Computed values

Mo₂S₂SeTe in Pm, no. 6 by DFT (PBE) -> hole mass (harmonic mean over directions) 1.000 m_e
GeSb₂Se₄ in R3m, no. 160 by r2SCAN+rVV10 -> hole mass (harmonic mean over directions) 0.148 m_e